First-principles data

Q: What does AFQMC on cohesion (against r²SCAN+rVV10) give for Cs2HgS2 (I4/mmm, tetragonal)?
A: The cohesive energy correction ΔE_coh from AFQMC is -0.08 eV/atom.

Q: What does r2SCAN give for B6Er2Mn3Rh4 (R-3m, rhombohedral) (remark: 4f moments left out)?
A: The total magnetic moment per atom is 0.00 Bohr magnetons per atom.

Task: estimate the PBEsol result for Fe2BNS2 (Pma2).
Answer: ΔH_f -0.75 eV/atom

Q: What does LAK give for Na3P (Pmmn)?
A: The ΔH_f is -0.41 eV/atom.
In experiments on Na3P (Na3As type, P63/mmc), the formation enthalpy is -32 kcal/mol.

Task: estimate the r²SCANh result for PbHg2O2 (R-3m).
Answer: ΔH_f -0.55 eV/atom

Task: estimate the r2SCAN result for Ga2MoO6 (P2/c, monoclinic).
Answer: mass density 5.40 g/cc, E_hull (compound itself excluded from the hull) 46 meV per atom and crystal binding energy relative to isolated atoms 5.19 eV/atom

Task: estimate the r²SCAN+rVV10 result for BiS5Sb2 (P-1, triclinic).
Answer: mass density 5.15 g/cc, E_hull (compound itself excluded from the hull) 25 meV per atom, crystal binding energy relative to isolated atoms 3.26 eV/atom and N(E_F) 0.02 per eV per atom

Q: What does HSE06 give for ZnGa2SnN4 (Pc)?
A: The theoretical smallest direct gap is 2.14 eV.

Q: What does r2SCAN give for Hf7Si (P-6m2)?
A: The mass density is 12.72 g/cc, the E_hull (compound itself excluded from the hull) is 231 meV per atom, the crystal binding energy relative to isolated atoms is 6.22 eV/atom and the N(E_F) is 0.78 per eV per atom.

Task: estimate the r²SCAN+rVV10 result for Ag2BiGeO5 (P-1, triclinic).
Answer: mass density 7.09 g/cc

Q: What does r²SCAN+rVV10 give for CoCu2Se3 (P6_3/mmc, hexagonal)?
A: The total magnetic moment per atom is 0.00 Bohr magnetons per atom.

Task: estimate the r2SCAN result for Li8Nb8WMo9B54 (P31m).
Answer: ΔH_f -0.56 eV/atom

Q: What does r2SCAN give for a (100)-oriented surface of Ag3BiFe4O12 (Im-3, cubic)?
A: The specific surface energy is 1.01 J/m².

Q: What does r2SCAN give for Ga2IrO6 (P312)?
A: The cell volume per atom is 10.1 Å³/atom.

Q: What does HSE06 give for CoMnO3(OH) (Pm)?
A: The theoretical bandgap is 2.55 eV.

Q: What does r2SCAN give for a (100)-oriented surface of Cu3Li7Na4SnTe9 (C222_1, orthorhombic)?
A: The electron work function is 4.81 eV.